Calculated properties

Compound, Space group, Case, Method, Remark, Electron affinity χ [eV]
MgPSe3, -, two-dimensional crystal, rev-vdW-DF2, -, 3.97
trigonal SrMnTeO6, #149, "(11-20) slab, 7.6 Å film", GGA-PBEsol, -, 5.31
SrS3, -, "film, in (100) orientation,, about 13 Å thick, with O for the outermost S", r²SCAN, "doubtful: the cells may differ in a second way, such as a distortion that only some of them made, so their differences needn't come from the stated change", 2.82
cubic K2NaCrF6, #225, "(110) slab, 11.7 Å film", HISS, -, 1.61
monoclinic Cs2ZrCl4Br2, #12, "(110) slab, 12.7 Å film", HSE06, -, 2.32
LaInOSe2, P4/nmm, "(100) surface, 6.1 Å film", LDA, -, 3.70
Hf4TiSSe9, -, "Ti_Hf[0] (site 2 of 4) in a sheet, 30-atom cell", GGA-PBEsol, -, 5.24
trigonal Ca2SnTe3, #164, "(10-10) slab, 11.6 Å film", r2SCAN+SOC, -, 2.66
rhombohedral InAlPSb, #160, "(11-20) slab, 8.4 Å film", HSEsol+SOC, -, 3.86
Cs2PbBrI3, Immm, "(001) surface, 9.5 Å film", GGA-PBEsol, -, 3.21
hexagonal KZnP, #187, "(11-20) slab, 6.0 Å film", HSE06, -, 2.44
monoclinic In2Al3P3As2, #8, "(010) slab, 4.0 Å film", r²SCAN, -, 3.54